Formula, Symmetry, Theory, Mean atomic volume [A^3/atom]
monoclinic Fe2Sb2TaV, "Pm, no. 6", r2SCAN, 16.8